When ordered Ge0.25Sn0.75S1.25Se0.75 [Pm] (+1.6% biaxial strain in the (001) plane, other dimensions held) is calculated with DFT-LDA (remark: doubtful), the average electron effective mass is 0.13 m0.

When ordered Al0.8In0.2N [R-3m] is calculated with DFT (r2SCAN), the average electron effective mass is 0.54 m0.

We ran PBE+D3(BJ)+U on ordered Mg0.6Zn0.4O [R-3m] and found that its average electron effective mass is 0.31 m0.

We ran PBE+D3(BJ)+SOC on In3GaP4 [P-43m] and found that its average electron effective mass is 0.05 m0.